DFT results

Calculations on the (001) surface of MnP-type PtGe (Pnma) (12.3 Å film) with DFT (LDA) (remark: doubtful: it includes the strain energy of another functional's geometry) yield a surface energy γ of 1.48 J m⁻². Calculations on the (112̄0) rhombohedral ordered In₀.₅Al₀.₅P₀.₅As₀.₅ surface (R3m) (film thickness 6.1 Å) with DFT-PBEsol yield a surface energy γ of 0.72 J m⁻².